With r2SCAN, we obtain for Ni2AlSi [Fm-3m] a volume per atom of 11.2 Å³/atom.